N DB with two Si back bonds near the Si3N4/Al0.25Ga0.75N interfaces on the polar faces, interface 2, Al0.25Ga0.75N (000-1) (N face)/amorphous Si3N4, d = 4.6 Å into the Si3N4 / HISS (remark: one site in one model; the defect moves or rebonds away from this site; the same calculation in HSE06 missed its lab check) / +1/0 CTL relative to the Al0.25Ga0.75N VBM: 1.43 eV
Ga vacancy near the interface of SiO2 on the polar faces of Al0.25Ga0.75N, interface 1 (SiO2 against metal-polar (0001) Al0.25Ga0.75N), 5.8 Å into Al0.25Ga0.75N, bonded to 4 N / r²SCAN (remark: one site in one model; not converged with the cell's size; an unsure charge correction; the same calculation in HSE06 missed its lab check) / -1/-2 CTL relative to the Al0.25Ga0.75N VBM: 1.48 eV / -2/-3 CTL relative to the Al0.25Ga0.75N VBM: 1.81 eV